Computed values

According to PET-OMat-S (machine-learned potential), monoclinic C4Nb3TaTi in Cm has a volume of 12 Å³/atom.